Simulation summary

When the (10-10) face of La6In2Al [P-62m, no. 189] (7.3 Å film) is calculated with HSE12s, the calculated bandgap is 0.0 eV.
We ran r2SCAN on the (010) surface of Ti3Se [Cmcm] (14.1 Å film) and found that its surface energy γ is 2.1 J/m2.
When a (001)-oriented slab of elemental selenium (about 11 Å thick, with S for the outermost Se) is calculated with LDA, the work function Φ is 5.0 eV.
We ran PBEsol on a neutral Pd-on-Cu antisite in PdCuSn4 [Fmmm] (24-atom cell, from the pure elements) and found that its formation energy E_f is -1.2 eV.
When Sc16S8AsSe15 [C2, no. 5] is calculated with HSE06, the calculated maximum bandgap in the neighbourhood of the Fermi energy is 0.797 eV and the calculated HOMO-LUMO gap is 0.000 eV.
We ran LDA on Y4C5 [Pbam, no. 55] and found that its electronic density of states near the Fermi level (within about 0.4 eV) is 0.372 states/eV per atom.
We ran PBEsol on Ba2MgGa7 [P-4m2, no. 115] and found that its electronic density of states near the Fermi level (within about 0.4 eV) is 0.299 states/eV per atom, its shear modulus (VRH average) is 33.80 GPa, its Young's modulus (Voigt–Reuss–Hill average) is 82.99 GPa, its stiffness matrix element C11 is 83.09 GPa, its stiffness matrix element C12 is 29.18 GPa and its stiffness matrix element C13 is 37.68 GPa.
When the (010) face of ordered Ge0.75Si0.25 [Pmm2, no. 25] (19.5 Å film, hydrogen-capped) is calculated with HSE12s, the calculated lowest direct band-gap energy E_dir is 0.910 eV.
When the (110) face of Mg5Rh4Pd [P4/mmm, no. 123] (6.6 Å film) is calculated with PBEsol, the surface energy γ is 1.7 J/m2.
When a neutral sulfur monovacancy (next to 1 Re and 2 Ta) in a sheet of TaMoReS6 (27-atom cell, from the pure elements) is calculated with r2SCAN, the formation energy E_f is 2.9 eV.
When the (100) surface of Sr2Cu2ZnO2Se2 [I4/mmm] (6.0 Å film) is calculated with HSE06, the electron affinity χ is 2.9 eV.
When Cl substituting for S (site 2 of 2) in In5GaSe4S2 [P3m1] (1 in 6) is calculated with HSE06+D3(BJ), the calculated maximum bandgap in the neighbourhood of the Fermi energy is 1.083 eV and the calculated HOMO-LUMO gap is 0.000 eV.
When La2WN4 [Fddd] is calculated with BEEF-vdW, the CBM effective mass is 0.48 mₑ.
When hafnium at the europium position in EuLaI4 [C2/c, no. 15] (1 in 4) is calculated with HSE06, the spin polarization P close to the Fermi level is 24.36 %, the cell spin magnetic moment is 23.67 μB and the largest local magnetic moment (spin contribution) is 7.011 μB.
We ran r2SCAN on KAg3ZrSe3S [R3m] and found that its calculated density is 4.597 g/cm^3, its average nearest-neighbor distance ⟨dNN⟩ is 2.574 Å, its cell length a is 8.772 Å, its lattice parameter c is 11.76 Å, its Se–neighbour distance averaged over the 5 closest atoms is 2.778 Å and its S–neighbour distance averaged over the 5 closest atoms is 2.627 Å.
We ran PBEsol on F substituting for O in K4IrO4 [C2/m] (1 in 16) (remark: doubtful: the cell isn't fully relaxed) and found that its cell spin magnetic moment is 11 μB and its largest local magnetic moment (spin contribution) is 1.277 μB.